* amorphous Ta2O5 with 4.7 OH per nm², inhibitor layer of (dimethylamino)trimethylsilane (bound by SiMe3(NMe2) + H* → SiC3H9* + C2H7N), 1.27 nm² cell: optB88-vdW//r²SCAN+rVV10 (remark: r2SCAN+rVV10 missed its lab check on layers' densities and losses; one patch of a glass that a learned potential made; the slab has a lower form) saturation coverage θ_sat (filled until no sites remain or further molecules gain over 0.7 eV less than the first) 3.9 molecules per nm²
* amorphous HfO2 with 6.7 OH per 100 Å² of surface, reaction OH* + OctPO3H2 → C8H18O3P* + H2O (with further changes of bonds; OctPO3H2 = octylphosphonic acid), 2.39 nm² surface unit cell, gas-phase pressure of 10 Pa: transition-state theory on ωB97M-V//r²SCAN+rVV10 (remark: r2SCAN+rVV10 missed its lab check on sticking probabilities; a lower path may exist; no saddle was found; one patch of a glass that a learned potential made; with estimated vibrations) log10 of the reactive sticking coefficient at 250 °C 0.0
* clean (0001) surface of ruthenium, reaction C5H14NSi* → CH2* + C4H12NSi* at a full inhibitor layer of (dimethylamino)trimethylsilane (bound by SiMe3(NMe2) → SiC5H14N* + ½ H2; 1.9 per nm²), 1.57 nm² supercell: transition-state theory on rev-vdW-DF2//r²SCAN+rVV10 (remark: r2SCAN+rVV10 missed its lab check on layers' densities and losses; a lower path may exist; the products may lie far above their lowest places; with estimated vibrations) common logarithm of the rate coefficient for the reverse process (per second) at 250 °C 8.9
* bare W-terminated WC(0001), reaction [C6H5N]H* + HfCl4 → [C6H5N]HfCl3* + HCl at a full inhibitor layer of aniline (bound by aniline → C6H6N* + ½ H2; 3.4 per nm²), 0.88 nm² supercell: rev-vdW-DF2//r²SCAN+rVV10 (remark: not checked against measurements; the layer has a lower form) overall reaction energy, separated reactants to separated products 0.71 eV
* bare cubic TaN(100), distorted, reaction Hf(NMe2)4 → C8H23HfN4* + H* (by C-H scission, on the surface's metal atoms; Hf(NMe2)4 = tetrakis(dimethylamido)hafnium) at a full inhibitor layer of (dimethylamino)trimethylsilane (bound by SiMe3(NMe2) → SiC5H14N* + ½ H2; 1.9 per nm²), less one molecule per cell,, 1.54 nm² surface unit cell, gas-phase pressure of 10 Pa: transition-state theory on r²SCAN+rVV10 (remark: not checked against measurements; assumes that the H is carried off; no path to this product was searched; the ideal slab's distortion is peculiar to this cell; with estimated vibrations) log10 of the net turnover frequency in s⁻¹ at 150 °C, neglecting competing reactions -2.7, log10 of the net turnover frequency in s⁻¹ at 250 °C, neglecting competing reactions -3.8, log10 of the net turnover frequency in s⁻¹ at 350 °C, neglecting competing reactions -4.6
* amorphous MoO3 with an OH density of 4.1 nm⁻², as a model of native Mo oxide, reaction [C4H9O3P]H* + MoCl5 → [C4H9O3P]MoCl4* + HCl at a full inhibitor layer of butylphosphonic acid (bound by BuPO3H2 + OH* → PC4H10O3* + H2O; 3.4 per nm²), 1.46 nm² surface unit cell, gas-phase pressure of 10 Pa: transition-state theory on HSE06-D3(BJ)//r²SCAN+rVV10 (remark: not checked against measurements; from a constrained structure, not a true saddle; one patch of a glass that a learned potential made; the products lie above the transition state; with estimated vibrations) Arrhenius activation energy of the reaction from the adsorbed state at 400 °C 0.47 eV, common logarithm of the forward reaction rate coefficient (per second, from the adsorbed state) at 400 °C 9.7, log10 of the reactive sticking coefficient at 400 °C -2.1
* clean (111) surface of copper, reaction Ru(EtCp)(dmpd) → C14H19Ru* + H* (by C-H scission; Ru(EtCp)(dmpd) = (2,4-dimethylpentadienyl)(ethylcyclopentadienyl)ruthenium) at a full inhibitor layer of butanethiol (bound by BuSH → C4H9S* + ½ H2; 6.1 per nm²), 1.48 nm² supercell: rev-vdW-DF2//r²SCAN+rVV10 (remark: not checked against measurements; a surface atom is drawn up, over an unknown barrier; from a constrained structure, not a true saddle; includes a rearrangement of the surface; the inhibitors move aside, over an unknown barrier) saddle-point energy relative to the isolated reactants 3.74 eV, activation energy from the adsorbed state 4.13 eV, shift of the transition-state energy by the inhibitor, inhibited less uninhibited surface, each at its best site 3.40 eV
* hydroxylated monoclinic ZrO2(-111), with 4.5 bridging OH per nm², carrying the product of O-H* + Mo(NtBu)2(NMe2)2 → O-Mo(NtBu)2(NMe2)* + HNMe2, H2 adsorbed, 1.33 nm² supercell: transition-state theory on ωB97M-V//r²SCAN+rVV10 (remark: not checked against measurements) Arrhenius activation energy Ea,des for desorption of the intact molecule, T = 250 °C 0.02 eV, common logarithm of k_des in s⁻¹ for the molecularly adsorbed species leaving intact at 150 °C 12.8, common logarithm of k_des in s⁻¹ for the molecularly adsorbed species leaving intact at 250 °C 12.8, common logarithm of k_des in s⁻¹ for the molecularly adsorbed species leaving intact at 350 °C 12.8, common logarithm of k_des in s⁻¹ for the molecularly adsorbed species leaving intact at 450 °C 12.8
* bare TiN(100) surface, bis(acetylacetonato)dioxomolybdenum adsorbed on a full inhibitor layer of aniline (bound by aniline → C6H6N* + ½ H2; 4.5 per nm²), less one molecule per cell,, 1.78 nm² supercell: transition-state theory on r²SCAN+rVV10 (remark: not checked against measurements; it binds more strongly between the inhibitors; its electronic state is in doubt; rates may be too high at low temperature; with estimated vibrations) Arrhenius activation energy Ea,des for desorption of the intact molecule, T = 250 °C 0.80 eV, log10 A (s⁻¹), molecular desorption, 250 °C 18.6, common logarithm of k_des in s⁻¹ for the molecularly adsorbed species leaving intact at 150 °C 9.0, common logarithm of k_des in s⁻¹ for the molecularly adsorbed species leaving intact at 250 °C 10.8, common logarithm of k_des in s⁻¹ for the molecularly adsorbed species leaving intact at 350 °C 12.1
* Mo(110), with half a layer of O in threefold hollows (2×1), HfCl4 adsorbed on a full inhibitor layer of aniline (bound by aniline → C6H6N* + ½ H2; 3.9 per nm²), less one molecule per cell,, 1.82 nm² cell, gas at 10 Pa: transition-state theory on r²SCAN+rVV10 (remark: not checked against measurements; it binds more strongly between the inhibitors; rates may be too high at low temperature; with estimated vibrations) base-10 logarithm of the equilibrium fractional coverage of the intact adsorbate at 250 °C, without reactions -7.0
* clean (111) surface of platinum, reaction C2H3O2* → C2H2O + HO* at a full inhibitor layer of acetic acid (bound by AcOH → C2H3O2* + ½ H2; 7.2 per nm²), 1.67 nm² supercell: r²SCAN+rVV10 (remark: the saddle may be that of another motion) Bader charge of the reacting Pt atom at the transition state 0.19 e, Bader charge of the reacting C atom at the transition state 1.05 e, Bader charge of the reacting O atom at the transition state -0.87 e
* clean (110) surface of tungsten, MoO2Br2 adsorbed, 1.13 nm² supercell: rev-vdW-DF2//r²SCAN+rVV10 (remark: this method missed its lab check on desorption; a lower, reacted state exists) energy of molecular adsorption, with negative values meaning bound -5.02 eV
* bare TiC(100) surface, reaction Ru(tmm)(CO)3 → C7H5O3Ru* + H* (by C-H scission; Ru(tmm)(CO)3 = tricarbonyl(trimethylenemethane)ruthenium), 1.21 nm² surface unit cell, gas-phase pressure of 10 Pa: transition-state theory on r²SCAN+rVV10 (remark: this method missed its lab check on sticking probabilities; a lower, reacted state exists; with estimated vibrations) log10 of the prefactor of the reaction from the adsorbed state in s⁻¹ at 250 °C 12.6, common logarithm of the forward reaction rate coefficient (per second, from the adsorbed state) at 250 °C -2.7
* wurtzite CoO(0001) with 5.7 bridging OH per nm² (a model of cobalt's native oxide), MoO2Cl2 adsorbed on a full inhibitor layer of 3-hexyne (bound by hexyne + H* → C6H11*; 2.8 per nm²), 1.40 nm² cell: r²SCAN+rVV10 shortest Mo–H distance between the molecule and an inhibitor (Mo in the molecule, H in the inhibitor) 3.16 Å, precursor Mo height above the top non-hydrogen atom of the undisturbed layer 1.4 Å, net Bader charge of the adsorbed molecule -0.22 e
* β-Si3N4(0001) with 6.0 Cl and 6.0 NH per nm², MoF6 adsorbed, 1.50 nm² cell: optB88-vdW//r²SCAN+rVV10 (remark: not checked against measurements) energy of molecular adsorption, with negative values meaning bound -0.30 eV
* a-TiO2 (4.1 OH nm⁻²) bearing O-Mo(CO)3(cht·H)* from O-H* + Mo(cht)(CO)3 → O-Mo(CO)3(cht·H)*, reaction Mo(CO)3(cht·H)* + H2 → MoH(CO)3(cht·H)* + H* (with that H on an atom that held the fragment), 1.46 nm² supercell: ωB97M-V//r²SCAN+rVV10 (remark: not checked against measurements; a higher saddle may lie on the way; one patch of a glass that a learned potential made) activation energy from the adsorbed state 1.37 eV, saddle-point energy relative to the isolated reactants 1.22 eV
* clean CoSi2(111) whose top three atomic planes are Si, Co and Si, in that order, reaction HfCl4 → HfCl3* + Cl* at a full inhibitor layer of aniline (bound by aniline → C6H6N* + H*; 3.6 per nm²), 1.10 nm² supercell: optB88-vdW//r²SCAN+rVV10 (remark: not checked against measurements; the top may be a constrained point on the way into the layer) saddle-point energy relative to the isolated reactants 0.59 eV, shift of the transition-state energy by the inhibitor, inhibited less uninhibited surface, each at its best site 1.41 eV
* Ge(100)-(2×1) with two H per dimer, one on each dimer atom, reaction aniline → NHPh* + H* (by N-H scission), 1.28 nm² supercell: HSE06-D3(BJ)//r²SCAN+rVV10 (remark: not checked against measurements) ΔE_rxn (separated reactants → adsorbed products, surface annealed) -0.05 eV
* 4H-SiC(0001), with one OH on each top Si atom, reaction O-H* + Hf(OtBu)4 → O-Hf(OtBu)3* + tBuOH (Hf(OtBu)4 = tetrakis(tert-butoxo)hafnium), 1.80 nm² cell: ωB97M-V//r²SCAN+rVV10 (remark: r2SCAN+rVV10 missed its lab check on barriers; on the hexagonally stacked one of this polytype's two terraces) activation energy from the adsorbed state 0.47 eV, saddle-point energy relative to the isolated reactants -0.50 eV
* bare β-Mo2N(001), reaction MoCl5 → MoCl4* + Cl*, 1.44 nm² cell: optB88-vdW//r²SCAN+rVV10 (remark: r2SCAN+rVV10 missed its lab check on barriers; its electronic state is in doubt; r2SCAN+rVV10's magnetism here may be an artefact; the slab has a lower form) activation energy from the adsorbed state 0.30 eV, saddle-point energy relative to the isolated reactants -6.12 eV
* AlN(0001), with NH2 on three in four of the top Al atoms and NH3 on the rest, carrying the product of Mo(C6H6)2 → Mo(C6H6)* + C6H6, H2 adsorbed, 1.00 nm² supercell: r²SCAN+rVV10 (remark: the polar slab has an unscreened field; the precursor's own reaction is doubtful) adsorption-induced change in cell dipole moment, positive with the positive end outward 0.04 e Å, vibrational zero-point term in the adsorption energy 0.02 eV, entropy change on adsorption (harmonic approximation, 250 °C, 1 bar) -44 J/(mol K)
* amorphous SiO2 with 4.1 OH per 100 Å² of surface, reaction O-[C10H23Si]* + MoO2Cl2 → O-MoOCl2(O[C10H23Si])* at a full inhibitor layer of (dimethylamino)dimethyl(octyl)silane (bound by SiMe2(nOct)(NMe2) + H* → SiC10H23* + C2H7N; 2.8 per nm²), less one molecule per cell,, 1.45 nm² supercell: r²SCAN+rVV10 (remark: one patch of a glass that a learned potential made; the reference layer relaxed to a lower form; the slab has a lower form) d_short(Si-O) of the reacting pairs at the TS 1.92 Å, longer reacting Si-O distance at the transition state 2.17 Å, reacting Mo-O distance at the transition state 2.28 Å
* (0001) facet of wurtzite-type ZnO bearing 5.6 bridging hydroxyl (OH) groups per square nanometer, HfCl4 adsorbed on a full inhibitor layer of (dimethylamino)trimethylsilane (bound by SiMe3(NMe2) + H* → SiC3H9* + C2H7N; 2.8 per nm²), 1.44 nm² surface unit cell, gas-phase pressure of 10 Pa: transition-state theory on ωB97M-V//r²SCAN+rVV10 (remark: not checked against measurements; it binds more strongly between the inhibitors; rates may be too high at low temperature; the polar slab has an unscreened field; with estimated vibrations) base-10 logarithm of the equilibrium fractional coverage of the intact adsorbate at 250 °C, without reactions -9.8
* amorphous Al2O3 with 7.2 OH per 100 Å² of surface, reaction O-H* + MoO2(acac)2 → O-MoO2(acac)* + Hacac (MoO2(acac)2 = bis(acetylacetonato)dioxomolybdenum) at a full inhibitor layer of bis(dimethylamino)dimethylsilane (bound by SiMe2(NMe2)2 + H* → SiC4H12N* + C2H7N; 1.8 per nm²), 1.11 nm² supercell: rev-vdW-DF2//r²SCAN+rVV10 (remark: not checked against measurements; a higher saddle may lie on the way; an unconfirmed saddle; one patch of a glass that a learned potential made; the slab has a lower form) saddle-point energy relative to the isolated reactants 0.27 eV